We ran r2SCAN with spin–orbit coupling on ordered BeBr0.5Cl1.5 in Cm and found that its valence spin splitting is 3 meV and its conduction spin splitting is 0.00 meV.
We ran r2SCAN on Sr5Co2N4 in P4/ncc and found that its net moment is 0.00 μB per atom.
When La2NiIr4P3 in P-4m2 is calculated with r2SCAN, the mean Bader charge (La) is 1.60 e, the mean Bader charge (Ni) is 0.11 e, the mean Bader charge (Ir) is -0.63 e and the mean Bader charge (P) is -0.26 e.
We ran r2SCAN on Sc6AsP2S3 in C2/m and found that its resistivity times mean free path along worst axis is 18.9 ×10⁻¹⁶ Ω m².